DFT results

CdMnS2 in C2/m, +3% biaxial strain in the (001) plane; PET-OMat-S (machine-learned potential); energy relative to the unstrained cell 14.08 meV/atom; mean in-plane stress, positive in tension 3.800 GPa
chalcopyrite ZnSiAs2, -3% biaxial strain in the (100) plane, other dimensions held; PBEsol+U; hole mass (harmonic mean over directions) 0.185 m_e; energy relative to the unstrained cell 22.20 meV/atom; mean in-plane stress, positive in tension -5.867 GPa
MgCdNF in P3m1; DFT-PBE (remark: without LO-TO splitting); highest zone-center phonon frequency 534 cm⁻¹
3R-MoS2 in R3m, +2.4% uniaxial strain along [11-20]; PET-OMat-S+D3(BJ) (machine-learned potential); energy relative to the unstrained cell 5.462 meV/atom; uniaxial stress, positive in tension 4.178 GPa
LiAsI4 in C2/m; PBE+D3(BJ); lowest optical phonon at the zone centre (negative if imaginary) 44.59 cm⁻¹; mean electronic relative permittivity 7.635; long-wavelength refractive index (mean over directions) 2.763
Zr2Ti3N5 in I4/mmm, +1.5% biaxial strain in the (001) plane, other dimensions held; DFT-PBEsol; density of states within about 0.2 eV of the Fermi level 0.432 states/eV per atom; energy relative to the unstrained cell 9.890 meV/atom; mean in-plane stress, positive in tension 9.752 GPa
ZnGaAlSe4 in I-4, at 0.5 GPa; DFT-r2SCAN; calculated band gap 2.58 eV
Sc3YB2N6 in Cm, -2% biaxial strain in the (100) plane; DFT-PBEsol; energy relative to the unstrained cell 7.319 meV/atom; mean in-plane stress, positive in tension -4.007 GPa